When a nanosheet of Mo$_3$S$_4$Te$_2$ (uniaxial strain ε$_{xx}$ = +1.6%, x ∥ shortest lattice vector) is calculated with WC, the computed smallest direct gap is 1.541 eV.
We ran LDA on GaInSe$_2$ (space group R3m) (at a pressure of 4 GPa) and found that its computed smallest direct gap is 0.319 eV.
We ran HSE06 on a nanosheet of MoWS$_4$ (uniaxial strain ε$_{xx}$ = -0.75%, x ∥ shortest lattice vector) and found that its computed smallest direct gap is 2.271 eV.
When K2CuAs (space group Cmcm) (at 1.5 GPa) is calculated with PBEsol0, the computed smallest direct gap is 2.697 eV.
We ran HSE06@PBE on SnCdO$_2$ (space group P4mm) (in the unit cell of PbSnO$_2$) and found that its computed smallest direct gap is 1.526 eV.
When AlGa$_5$P$_5$As (space group Cm) (at a pressure of 0.5 GPa) is calculated with HSE06@PBE, the computed smallest direct gap is 1.625 eV.
We ran HSE06@PBE on SnSi$_9$ (space group Cm) and found that its computed smallest direct gap is 1.106 eV.
Measurements on unstrained AlP (zincblende, F-43m) find a smallest direct gap of 3.62 eV (298 K). We ran PBE on cubic aluminum monophosphide ([001] axis strained uniaxially by +3%) and found that its computed smallest direct gap is 2.924 eV.